crystal & symmetry & functional & remark & result \\
\hline
Y4SiGe3O14 & No. 6 & PBEsol & - & bulk modulus B_0 101 GPa \\
HgAg2GeSe2Te2 & No. 42 & r²SCAN & - & atomic volume 29.4 A^3/atom \\
Li5LuF8 & No. 119 & SevenNet-l3i5 (machine-learned potential) & - & atomic volume 10.1 A^3/atom \\
Ta2CN & Cmc21 & LDA & - & atomic volume 10.7 A^3/atom \\
Fe8Ga & I4/mmm & r2SCAN+rVV10 & - & atomic volume 11.8 A^3/atom \\
TaTi3S4Se4 & P3m1 & GFN1-xTB (tight binding) & doubtful: it relaxed to a cell whose proportions differ from the given one's by over 8%; without LO-TO splitting & maximum zone-center phonon frequency (no LO-TO splitting) 352 cm-1 \\
KSnSb & R3m & PET-OMat-S+D3(BJ) (machine-learned potential) & - & c44 14.82 GPa; Poisson's ratio ν_H in the Hill approximation 0.233; isotropic aggregate V_P 3.161 km s⁻¹; transverse sound velocity v_t of the polycrystalline aggregate 1.865 km s⁻¹; Debye temperature from elastic constants 186.4 K \\
Ti3ZrC2 & No. 6 & r2SCAN+SOC & - & calculated energy band gap 0.00 eV \\